Simulation summary

Q: What does HISS give for self-trapped holes (a peroxide at charge +2) in amorphous InGaZnO4 (cooled at 270 K/ps) (on atoms within a few Å of an O site at the top of the valence band, originally bonded to Zn at 1.95 Å, In at 2.10 Å, Ga at 2.12 Å, Ga at 2.13 Å) (remark: a learned potential made the glass; not checked against measurements, and a related check on crystals missed; a single hole may be bound too weakly; one site in one model; includes a lasting rearrangement of the glass)?
A: The (+/2+) double donor level below the conduction band is 1.85 eV, the (0/+) donor level below the conduction band is 2.66 eV, the (+/2+) double donor level above the valence band is 1.53 eV and the (0/+) donor level above the valence band is 0.72 eV.